First-principles data

pristine C54 TiSi2(001), surface Si atom (bonded to 3 Si and 4 Ti, and to Al of the adsorbate; 0.4 Å below the adsorbate-free surface's top heavy atom) beside intact adsorbed AlCl3, areal coverage of 0.64 per square nanometer / r²SCAN+rVV10 (remark: the thin slab distorts; the surface is metastable, as it has a lower form; at best metastable, as a reacted form is lower; a bond of the surface opens) / Si-Si bond length (min): 2.34 angstrom / maximum bond distance r_max(Si–Si): 2.37 angstrom / Si-Ti bond length (min): 2.53 angstrom / max. Si-Ti bond distance: 2.96 angstrom / Si–Al bond length to the adsorbate: 2.56 angstrom